Calculated properties

[r²SCAN+rVV10] hydroxylated (001) surface of anatase TiO2 with 4.7 terminal OH groups per nm², F atom (bonded to Xe; accepting an H bond from O) of intact adsorbed XeF2, coverage 0.78 per nm² (remark: the real surface's full reconstruction is left out; at best metastable, as a reacted form is lower): d_F-Xe = 2.01 Å, acceptor···H separation in the H bond accepted from O–H = 1.86 Å, vertical offset Δz from the highest non-H atom of the pre-adsorption surface = 2.2 Å